First-principles data

- VAl [Cmcm]: WC density of electronic states g(E) within roughly 0.2 eV on either side of the Fermi level 0.667 states/eV per atom, average electron speed at the Fermi level 2.846 10⁵ m/s
- cubic Pt$_3$Al, biaxial ε$_∥$ = -1.6%, (110) plane: r2SCAN-L density of electronic states g(E) within roughly 0.2 eV on either side of the Fermi level 0.696 states/eV per atom, average electron speed at the Fermi level 3.876 10⁵ m/s, elastic strain energy 9.483 meV atom⁻¹, mean in-plane stress σ$_∥$ (positive = tensile) -6.031 GPa
- Hf$_2$AlSi$_2$ (hafnium aluminum silicide) [Immm, #71], biaxial ε$_∥$ = -1.6%, (010) plane: LDA density of electronic states g(E) within roughly 0.2 eV on either side of the Fermi level 0.395 states/eV per atom
- Sc-Zn compound ScZn$_5$ [F-43m, #216], same cell size and shape as ScCu$_5$: PBEsol density of electronic states g(E) within roughly 0.2 eV on either side of the Fermi level 0.367 states/eV per atom
- Mo2N [R-3m]: r2SCAN density of electronic states g(E) within roughly 0.2 eV on either side of the Fermi level 0.537 states/eV per atom, average electron speed at the Fermi level 4.052 10⁵ m/s
- Y$_3$AsBi$_2$ [P-3m1, #164], same cell size and shape as Y$_3$PBi$_2$: LDA density of electronic states g(E) within roughly 0.2 eV on either side of the Fermi level 0.190 states/eV per atom
- Ga2Se2Te [R-3m], +0.5% biaxial strain in the (0001) plane: SCAN density of electronic states g(E) within roughly 0.2 eV on either side of the Fermi level 0.271 states/eV per atom
- La-Zr-Zn compound LaZrZn$_6$ [P-6m2, #187]: OFR2 density of electronic states g(E) within roughly 0.2 eV on either side of the Fermi level 0.520 states/eV per atom
- tetragonal SrPdCuGe2 [#119], under 4 GPa: r2SCAN density of electronic states g(E) within roughly 0.2 eV on either side of the Fermi level 0.441 states/eV per atom
- SrCu$_2$O$_3$ (strontium copper oxide) [Cmmm, #65]: PBEsol density of electronic states g(E) within roughly 0.2 eV on either side of the Fermi level 0.307 states/eV per atom
- Sr-Gd-Au-Ga compound SrGdAu$_2$Ga$_2$ [P-3m1, #164]: LDA+U density of electronic states g(E) within roughly 0.2 eV on either side of the Fermi level 0.564 states/eV per atom, electron spin polarization in an energy window around E$_F$ -11.77 %, largest local magnetic moment (spin contribution) 6.934 Bohr magnetons
- Y-Pt-Sn compound YPt$_2$Sn [Fm-3m, #225]: r2SCAN-L density of electronic states g(E) within roughly 0.2 eV on either side of the Fermi level 0.493 states/eV per atom, average electron speed at the Fermi level 7.434 10⁵ m/s
- half-Heusler ScPtSn: PBEsol density of electronic states g(E) within roughly 0.2 eV on either side of the Fermi level 0.898 states/eV per atom, average electron speed at the Fermi level 3.514 10⁵ m/s, polycrystalline shear modulus in the Voigt-Reuss-Hill approximation 42.28 GPa, Hill-averaged Young's modulus 113.5 GPa, elastic stiffness c11 179.0 GPa, elastic stiffness c12 90.16 GPa
- Ti$_3$TaAl$_2$C$_2$ (titanium tantalum aluminum carbide) [P3m1, #156], same cell size and shape as Ti$_3$TaIn$_2$C$_2$: HSE06 density of electronic states g(E) within roughly 0.2 eV on either side of the Fermi level 0.259 states/eV per atom
- Pd2SSe [P-4m2]: r2SCAN density of electronic states g(E) within roughly 0.2 eV on either side of the Fermi level 0.268 states/eV per atom, average electron speed at the Fermi level 1.976 10⁵ m/s, polycrystalline shear modulus in the Voigt-Reuss-Hill approximation 17.10 GPa, Hill-averaged Young's modulus 48.54 GPa, elastic stiffness c11 138.6 GPa, elastic stiffness c12 45.90 GPa
- ZrPd3 [Pm-3m]: SCAN density of electronic states g(E) within roughly 0.2 eV on either side of the Fermi level 0.358 states/eV per atom, average electron speed at the Fermi level 2.744 10⁵ m/s